Calculated properties

huntite-type LaFe₃B₄O₁₂, +1.5% biaxial strain in the (0001) plane by rSCAN (remark: not the ground state; doubtful) -> orientationally averaged effective hole mass (harmonic average) 2.538 m0
ZrPtS₄ in P2/m, monoclinic, -3% biaxial strain in the (100) plane by LDA (remark: doubtful: the gap is so narrow that the bands may be inverted) -> orientationally averaged effective hole mass (harmonic average) 0.471 m0
Ba₂ZrPbO₆ in P4/mmm, tetragonal by PBE (remark: doubtful) -> orientationally averaged effective hole mass (harmonic average) 1.379 m0
Sc₂AlN₃ in Immm, orthorhombic by AM05 -> orientationally averaged effective hole mass (harmonic average) 0.393 m0
orthorhombic SiS₂ by r2SCAN+D4 -> orientationally averaged effective hole mass (harmonic average) 1.599 m0
Cd₂Zn₂S₃Se in R3m, rhombohedral, +3% uniaxial strain along [0001] by r2SCAN -> orientationally averaged effective hole mass (harmonic average) 0.411 m0, strain energy Es 6.002 meV atom⁻¹, uniaxial stress (+ tensile, − compressive) 2.928 GPa
Cs₂AgGaCl₆ in P3̄m1, trigonal, +2.4% uniaxial strain along [0001] by PW91 (remark: doubtful) -> orientationally averaged effective hole mass (harmonic average) 4.439 m0
baddeleyite-type TiO2 in P21/c by PBEsol (remark: doubtful) -> orientationally averaged effective hole mass (harmonic average) 1.281 m0 [experimental value: TiO2 (anatase, I41/amd): hole mass = 0.8 m_e (298 K)]
MgZnSn2O6 in R3 by LDA -> orientationally averaged effective hole mass (harmonic average) 1.935 m0, modulus of rigidity (Hill average) 69.64 GPa, Hill-averaged Young's modulus 184.0 GPa, C11 312.8 GPa, C12 149.5 GPa
Lu₂ScAlO₆ in P4/mmm, tetragonal by PBEsol (remark: doubtful) -> orientationally averaged effective hole mass (harmonic average) 0.665 m0
In8TeSSe6 in Cm, +1.6% biaxial strain in the (100) plane by r2SCAN+D3(BJ) -> orientationally averaged effective hole mass (harmonic average) 0.185 m0
SnGeSi₂O₈ in P1, triclinic, +1.2% biaxial strain in the (001) plane by PBEsol (remark: doubtful) -> orientationally averaged effective hole mass (harmonic average) 3.362 m0
Ge3CO8 in C2 by PBEsol (remark: doubtful) -> orientationally averaged effective hole mass (harmonic average) 2.984 m0
ScCdInO4 in R3m, -3% biaxial strain in the (11-20) plane, other dimensions held by PBEsol (remark: doubtful) -> orientationally averaged effective hole mass (harmonic average) 1.540 m0
Na₃OI in Pm3̄m, cubic by r2SCAN -> orientationally averaged effective hole mass (harmonic average) 1.526 m0
Mg₃Al₂SnO₈ in Cm, monoclinic by PBEsol (remark: doubtful) -> orientationally averaged effective hole mass (harmonic average) 3.078 m0
ZnTiNiO₄ in Imma, orthorhombic by PBEsol -> orientationally averaged effective hole mass (harmonic average) 1.388 m0, largest atomic spin magnetic moment 1.519 μB
SnSi₃O₈ in P3m1, trigonal by r2SCAN -> orientationally averaged effective hole mass (harmonic average) 2.172 m0
ScAl₄GaN₆ in P3m1, trigonal by PBEsol -> orientationally averaged effective hole mass (harmonic average) 0.867 m0
W₂MoO₉ in Cmmm, orthorhombic, +2% biaxial strain in the (001) plane, other dimensions held by PBEsol (remark: doubtful: the gap is so narrow that the bands may be inverted) -> orientationally averaged effective hole mass (harmonic average) 1.891 m0
Ga₃Al₅As₈ in P3m1, trigonal, -2.4% biaxial strain in the (11-20) plane by LDA -> orientationally averaged effective hole mass (harmonic average) 0.226 m0, strain energy Es 12.55 meV atom⁻¹, average in-plane normal stress (+ tensile, − compressive) -3.782 GPa
GeSiO₄ in P2, monoclinic by PBEsol (remark: doubtful) -> orientationally averaged effective hole mass (harmonic average) 4.682 m0
In₂Ga₃P₄As in Imm2, orthorhombic, +1.6% biaxial strain in the (010) plane by revPBE -> orientationally averaged effective hole mass (harmonic average) 0.134 m0
Sn₂S₃Se in Ima2, orthorhombic, +2% biaxial strain in the (001) plane by GLLB-SC (remark: doubtful) -> orientationally averaged effective hole mass (harmonic average) 0.825 m0
zincblende BSb by PBE+D3 -> orientationally averaged effective hole mass (harmonic average) 0.210 m0
HfZr3O8 in Amm2 by PBE (remark: doubtful) -> orientationally averaged effective hole mass (harmonic average) 1.587 m0
Al₄Se₃S in P3m1, trigonal by PBEsol+D3 -> orientationally averaged effective hole mass (harmonic average) 0.428 m0
Mo₃WS₈ in Imm2, orthorhombic by GFN1-xTB (tight binding) (remark: doubtful: it relaxed to a cell whose proportions differ from the given one's by over 8%) -> orientationally averaged effective hole mass (harmonic average) 0.942 m0, modulus of rigidity (Hill average) 27.93 GPa, Hill-averaged Young's modulus 71.82 GPa, isotropic Poisson ratio (VRH) 0.286
W3MoS4Se4 in P3m1, -2% biaxial strain in the (0001) plane by GFN1-xTB (tight binding) -> orientationally averaged effective hole mass (harmonic average) 1.253 m0, strain energy Es 9.570 meV atom⁻¹, average in-plane normal stress (+ tensile, − compressive) -4.440 GPa
LiGaC in F4̄3m, cubic by r2SCAN -> orientationally averaged effective hole mass (harmonic average) 0.277 m0
HfZrSi₂O₈ in I4̄m2, tetragonal, -1.2% uniaxial strain along [100] by PBE -> orientationally averaged effective hole mass (harmonic average) 2.286 m0, strain energy Es 1.920 meV atom⁻¹, uniaxial stress (+ tensile, − compressive) -4.340 GPa
YInH₆O₆ in P6̄, hexagonal by PBE (remark: doubtful) -> orientationally averaged effective hole mass (harmonic average) 1.154 m0